* NiFe (R-3m), (11-20) surface, 4.9 Å film: GGA-PBEsol mean distance to the nearest neighbour 2.394 Å, distance between the film's outermost nuclei 3.646 Å, shortest distance between two atoms 2.369 Å
* hexagonal tantalum(IV) selenide (TaSe₂) (P6₃/mmc, hexagonal), isolated sheet, 3 layers thick: PBE+D3(BJ) mean distance to the nearest neighbour 2.596 Å, height between the outermost atoms 16.09 Å, mean spacing of the layers 6.359 Å
* monoclinic VSnS₄ (P2/m, monoclinic), isolated sheet, 1L: PBE+D3(BJ) mean distance to the nearest neighbour 2.415 Å, height between the outermost atoms 2.895 Å, lattice constant a 3.429 Å, lattice constant b 6.223 Å
* tetragonal ScYN₂ (P4/mmm, tetragonal), (110) surface plane, 14.1 Å thick layer: GGA-PBEsol mean distance to the nearest neighbour 2.251 Å, distance between the film's outermost nuclei 11.82 Å, shortest distance between two atoms 2.121 Å